Calculated properties

crystal & symmetry & method & result \\
\hline
Y$_{2}$Pt$_{3}$AuAl$_{4}$ & P$\bar{4}$m2, no. 115 & DFT-r2SCAN & worst-axis ρ$_{0λ}$ 25.4 ×10⁻¹⁶ Ω m² \\
ZrTaAl$_{4}$ & F$\bar{4}$3m, no. 216 & DFT-r2SCAN & λ at the reflectance dip 720 nm; reflectivity at the bottom of the spectral dip 48 % \\